First-principles data

- PdMg5 (space group P-62m): HSE03 calculated energy gap 0.0 eV
- NaLi2N (space group I-4m2): DFT-r2SCAN average electron effective mass 0.17 mₑ
- Hf2SiN (space group P6_3/mmc): DFT-PBEsol calculated energy gap 0.0 eV
- In2Ge2S7 (space group Fd-3m): LAK (remark: doubtful: it includes the strain energy of another functional's geometry) ΔH_f -0.3 eV/atom
- CdAs2 (space group Pna21): PET-OMAD-S (machine-learned potential) atomic volume 27 A^3/atom
- TaAu4 (space group I4/m): DFT-r2SCAN electronic density of states near the Fermi level (within about 0.2 eV) 0.651 states/eV per atom
- Hf4RhIn (space group P4/mmm), +1.2% biaxial strain in the (001) plane: DFT-HSE06 electronic density of states near the Fermi level (within about 0.2 eV) 0.494 states/eV per atom, elastic strain energy 1.418 meV/atom, average of the two in-plane principal stresses (tension taken as positive) 1.244 GPa
- Hf2TiVN2 (space group Pm): DFT-r2SCAN electronic density of states near the Fermi level (within about 0.2 eV) 0.425 states/eV per atom, direction-averaged Drude plasma frequency 2.913 eV, bulk resistivity × MFP, directional mean 19.59 10⁻¹⁶ Ω m²
- ScAu2Sn (space group I4/mmm): DFT-r2SCAN calculated energy gap 0.0 eV
- Be2Ge2PBiAs2 (space group C2): DFT-r2SCAN avg. distance from As to its 4 NNs 2.374 Å, avg. distance from Bi to its 4 NNs 2.582 Å
- TaTiGe2 (space group P2/m): DFT-PBEsol atomic volume 16 A^3/atom
- K3VO4 (space group I-42m): DFT-PBEsol calculated energy gap 3.8 eV